{"compound": "CH3CH2CH2CH(ads) → CH3CH2CH2C(ads) + H(ads) on the Ir(100) surface", "method": "RPBE//rev-vdW-DF2", "remark": "not checked against measurements", "reaction energy for separately adsorbed reactants and products [eV]": -0.61}